Formula; Symmetry; Case; Method; Remark; Result; experiment
rhombohedral Ag₃Sc₂Mg₂; R-3m, No. 166; -; r2SCAN; -; "lattice constant a 4.825 angstrom; lattice constant c 21.36 angstrom"; -
ScFeGe; P4/nmm; Pt substituting for Fe, 1 in 8; PBEsol; -; "lattice constant a 3.791 angstrom; lattice constant c 6.556 angstrom; average of the 12 shortest interatomic distances from the doping site 2.696 angstrom; atomic volume change ΔΩ/Ω0 1.600 %"; -
Sn₂ZrS₂Se₄; -; atomically thin sheet; r2SCAN; -; "lattice constant a 3.771 angstrom; b-axis lattice constant 19.79 angstrom; out-of-plane distance between the outermost atoms 3.284 angstrom"; -
epsilon-nickel nitride; -; -; r2SCAN; -; "lattice constant a 4.572 angstrom; lattice constant c 4.242 angstrom"; a = 4.622, c = 4.306 Å
hexagonal GeSb4Te7; P-3m1; Ni substituting for Ge, 1 in 4; r2SCAN+rVV10; -; "lattice constant a 4.255 angstrom; lattice constant c 24.05 angstrom; average of the 6 shortest interatomic distances from the doping site 2.803 angstrom; atomic volume change ΔΩ/Ω0 -1.056 %"; -
Pt2Cu; P-1; -; r2SCAN; -; "lattice constant a 5.411 angstrom; b-axis lattice constant 5.411 angstrom; lattice constant c 6.688 angstrom"; -
orthorhombic SnIn₃Ti₁₂; Pmmm, No. 47; Cd_{In} defect (site 1 of 2), substitution level 1/6; r2SCAN; -; "lattice constant a 5.225 angstrom; b-axis lattice constant 5.230 angstrom; lattice constant c 10.46 angstrom; average of the 12 shortest interatomic distances from the doping site 2.909 angstrom; atomic volume change ΔΩ/Ω0 -0.297 %"; -
cubic CuAuLaCa; F-43m, No. 216; Eu_{Ca} defect, substitution level 1/8; PBEsol; -; "lattice constant a 7.206 angstrom; average of the 8 shortest interatomic distances from the doping site 3.131 angstrom; atomic volume change ΔΩ/Ω0 0.398 %"; -
ordered Sn₀.₅Ge₀.₅Se₂; -; atomically thin sheet; r2SCAN; -; "lattice constant a 3.722 angstrom; b-axis lattice constant 6.461 angstrom; out-of-plane distance between the outermost atoms 3.099 angstrom"; -
monoclinic ordered Ge₀.₈₇₅Si₀.₁₂₅; P2₁/m, No. 11; As_{Si} defect, substitution level 1/6; r2SCAN; -; "lattice constant a 9.484 angstrom; b-axis lattice constant 4.014 angstrom; lattice constant c 9.478 angstrom; average of the 4 shortest interatomic distances from the doping site 2.489 angstrom; atomic volume change ΔΩ/Ω0 0.535 %"; -
monoclinic Ta₂TiSe₄; C2/m, No. 12; -; r2SCAN; -; "lattice constant a 14.03 angstrom; b-axis lattice constant 3.466 angstrom; lattice constant c 6.314 angstrom; volumetric mass density 8.630 g/cc; average nearest-neighbour interatomic distance 2.602 angstrom; β angle of the conventional unit cell 114.6 °"; -
tetragonal Ir₂Zr; I4₁/amd, No. 141; Ta_{Zr} defect, substitution level 1/8; r2SCAN; -; "lattice constant a 3.946 angstrom; lattice constant c 24.76 angstrom; average of the 12 shortest interatomic distances from the doping site 2.839 angstrom; atomic volume change ΔΩ/Ω0 -0.787 %"; -
Mg2PdO4; Imma; -; r2SCAN; -; "lattice constant a 5.927 angstrom; b-axis lattice constant 6.043 angstrom; lattice constant c 8.520 angstrom"; -
As2Se3; C2/m; Te substituting for As (3-fold site), 12.5% Te; r2SCAN+rVV10; -; "lattice constant a 13.66 angstrom; b-axis lattice constant 3.865 angstrom; lattice constant c 9.506 angstrom; average of the 3 shortest interatomic distances from the doping site 2.638 angstrom; atomic volume change ΔΩ/Ω0 3.509 %"; -
monoclinic ZnAl₂GaCo₃; C2/m, No. 12; -; r2SCAN; doubtful; "lattice constant a 5.766 angstrom; b-axis lattice constant 7.890 angstrom; lattice constant c 4.865 angstrom; volumetric mass density 6.771 g/cc; average nearest-neighbour interatomic distance 2.434 angstrom; mean separation ⟨d⟩ between zinc and its 6 closest neighbors 2.446 angstrom"; -
rhombohedral ordered In₀.₇₅Ga₀.₂₅P₀.₅As₀.₅; R3m, No. 160; Se_{P} defect (site 1 of 4), substitution level 1/12; r2SCAN; -; "lattice constant a 4.189 angstrom; lattice constant c 82.09 angstrom; average of the 4 shortest interatomic distances from the doping site 2.732 angstrom; atomic volume change ΔΩ/Ω0 1.231 %"; -